Computed values

We ran DFT (PBEsol) on La2Pt2Zn (Immm) and found that its E$_{form}$ is -0.91 eV per atom.
When WCuAl (P3112) is calculated with r2SCAN+D3(BJ)+SOC, the E$_{form}$ is 0.23 eV per atom.
When In3GaAlP5 (Cm) is calculated with PET-OMat-S+D3(BJ) (machine-learned potential), the E$_{form}$ is -0.30 eV per atom.
When orthorhombic SnO (Pca2$_{1}$) is calculated with r2SCAN+rVV10, the E$_{form}$ is -1.41 eV per atom. When SnO (P4/nmm) is measured, the formation enthalpy is -280.3 kJ/mol (298 K).
We ran DFT-LDA on orthorhombic CrNb$_{2}$CN$_{2}$ (Immm) (remark: doubtful: it includes the strain energy of another functional's geometry) and found that its E$_{form}$ is -1.05 eV per atom.
When tetragonal BaAuGa$_{2}$Si (I4mm) is calculated with MS2, the E$_{form}$ is -0.47 eV per atom.
When WReTe4 (R3m) is calculated with TM (remark: doubtful: it includes the strain energy of another functional's geometry), the E$_{form}$ is 0.02 eV per atom.
We ran optB88-vdW on tetragonal Na$_{2}$CdSnS$_{4}$ (I-4) and found that its E$_{form}$ is -0.91 eV per atom.
We ran HSE06 hybrid DFT on tetragonal HfNi$_{2}$Cu (I4/mmm) and found that its E$_{form}$ is -0.34 eV per atom.
When Ga5PAs2Sb2 (R3m) is calculated with WC (remark: doubtful: it includes the strain energy of another functional's geometry), the E$_{form}$ is -0.21 eV per atom.
We ran r2SCAN+D3(BJ)-ATM on rhombohedral ScZn$_{2}$SbO$_{6}$ (R3) and found that its E$_{form}$ is -2.21 eV per atom.
We ran rev-vdW-DF2 on trigonal Zr$_{3}$S$_{5}$Te (P3m1) (remark: doubtful: it includes the strain energy of another functional's geometry) and found that its E$_{form}$ is -1.57 eV per atom.
We ran mBEEF on tetragonal SnHg$_{2}$ZnS$_{4}$ (I-42m) and found that its E$_{form}$ is -0.31 eV per atom.
When orthorhombic Li$_{2}$H$_{4}$O$_{2}$BrI (Pmm2) is calculated with r2SCAN meta-GGA, the E$_{form}$ is -1.32 eV per atom.
When tetragonal CoIn$_{2}$ (I4/mcm) is calculated with HSE06 hybrid DFT (remark: doubtful), the E$_{form}$ is 0.19 eV per atom.
When tetragonal Ti$_{3}$ReNi$_{2}$ (P4/mmm) is calculated with MACE-MPA-0 (machine-learned potential), the E$_{form}$ is -0.41 eV per atom.
We ran DFT-LDA on rhombohedral Sc$_{2}$PbSnO$_{6}$ (R3) and found that its E$_{form}$ is -2.80 eV per atom.
We ran HSE06 hybrid DFT on Mo2P3 (P-6m2) (remark: doubtful: it includes the strain energy of another functional's geometry) and found that its E$_{form}$ is -0.63 eV per atom.
When GaSb2BP4 (Pm) is calculated with r2SCAN meta-GGA, the E$_{form}$ is -0.07 eV per atom.
When trigonal CdZn$_{2}$O$_{3}$ (P3m1) is calculated with DFT (PBEsol), the E$_{form}$ is -1.27 eV per atom.
We ran r2SCAN meta-GGA on hexagonal ScMnGe (P-62m) and found that its E$_{form}$ is -0.69 eV per atom.
We ran MACE-MPA-0 (machine-learned potential) on orthorhombic Ta$_{2}$Mn$_{2}$Ir$_{3}$Rh (Fmmm) and found that its E$_{form}$ is -0.53 eV per atom.
When monoclinic Pt$_{2}$Ge$_{2}$TeS (P2$_{1}$) is calculated with r2SCAN meta-GGA, the E$_{form}$ is -0.51 eV per atom.
We ran r2SCAN+D4 on tetragonal AgZn$_{2}$GaS$_{4}$ (I-42m) and found that its E$_{form}$ is -0.86 eV per atom.
When Pb4SnS5 (I4/mmm) is calculated with HSE06 hybrid DFT, the E$_{form}$ is -0.52 eV per atom.
When monoclinic Al$_{2}$Si$_{2}$O$_{7}$ (C2/m) is calculated with DFT-LDA (remark: doubtful: it includes the strain energy of another functional's geometry), the E$_{form}$ is -3.25 eV per atom. When Al2Si2O7 (metakaolinite) is measured, the formation enthalpy is -3341 kJ/mol (298 K).
When MgRh2NiC (P4/mmm) is calculated with SCAN+rVV10, the E$_{form}$ is -0.27 eV per atom.
When triclinic BaAg$_{2}$SnS$_{3}$Se (P1) is calculated with AM05 (remark: doubtful: it includes the strain energy of another functional's geometry), the E$_{form}$ is -0.71 eV per atom.
When tetragonal Sc$_{3}$Al$_{2}$N$_{5}$ (I4/mmm) is calculated with DFT (PBEsol), the E$_{form}$ is -1.67 eV per atom.
When trigonal VTaP$_{2}$ (P-3m1) is calculated with HSE06 hybrid DFT, the E$_{form}$ is -0.96 eV per atom.
We ran optB88-vdW on trigonal TaWSiC$_{3}$ (P3m1) and found that its E$_{form}$ is 0.12 eV per atom.
We ran SevenNet-l3i5 (machine-learned potential) on trigonal Ir$_{2}$NiSi$_{6}$ (P-3m1) and found that its E$_{form}$ is -0.46 eV per atom.